Calculated properties

rev-vdW-DF2 predicts that the band of the antisymmetric C-H stretch of CH3 bonded to C (4 modes per cell) at the reacting site after the step O-H* + Hf(MeCp)2Me(OMe) → O-Hf(MeCp)2Me* + MeOH on hydroxylated (101) face of α-cristobalite SiO2 with 4.9 OH nm⁻² present as single silanols (slab model with a cell area of 1.6 nm²) (remark: such values missed their lab check in r2SCAN+rVV10; the product may have lower forms) has an ω_harm (intensity-weighted mean) of 3007 cm-1.